First-principles data

1. CaMg2Pt in Pnma, neutral missing calcium atom (v_Ca), 32-atom cell: HISS mean density of states in a window of roughly ±0.4 eV centred on EF 0.403 states/eV per atom